MgRuGa, (110) film, about 14 Å thick, with Al for the outermost Ga
functional: HSE06
D(E) averaged from about 0.2 eV below to about 0.2 eV above EF: 0.326 states/eV per atom

trigonal TaWSe₂Te₂ (P3m1, No. 156), neutral Ta vacancy defect (Vac(Ta)) (next to 3 Se and 3 Te), 36 atoms per supercell
functional: r2SCAN+rVV10
average nearest-neighbor outward relaxation at the defect site: 0.052 Å
maximum host-atom displacement Δr_max: 0.203 Å

tetragonal HfTi₂Si₂(101) (P4/mbm, No. 127), 10.5 Å thick
functional: PET-OMat-S (machine-learned potential)
specific surface energy: 2.26 J/m2

ZrCuSiAs (P4/nmm)
functional: LDA
D(E) averaged from about 0.4 eV below to about 0.4 eV above EF: 0.224 states/eV per atom